Computed values

r2SCAN+rVV10 with HSE06 band edges gives the VRh3(100) [Pm-3m]/BaTe2(101) [I4/mcm] interface (remark: this method failed a lab check: a barrier's change between two metals on one substrate) a barrier height ΦBn of 1.15 eV and a barrier height ΦBp of -0.0730 eV.

r2SCAN+rVV10 with HSE06 band edges gives the Ti5Si3(10-10) [P6_3/mcm]/ZnSiN2(010) [Pna2_1] interface (remark: this method failed a lab check: a barrier's change between two metals on one substrate) a barrier height ΦBn of 1.99 eV and a barrier height ΦBp of 2.89 eV.

r2SCAN+rVV10 with HSE06 band edges predicts that the Ni3Se2(10-11) [R32]/C(111) [Fd-3m] interface (remark: this method failed a lab check: a barrier's change between two metals on one substrate) has a barrier height ΦBn of 4.06 eV and a barrier height ΦBp of 1.25 eV.

r2SCAN+rVV10 with HSE06 band edges predicts that Pnnm Pd2B(101) on I-42d CuGaS2(101) (remark: this method failed a lab check: a barrier's change between two metals on one substrate) has a barrier height ΦBn of 1.09 eV and a barrier height ΦBp of 1.09 eV.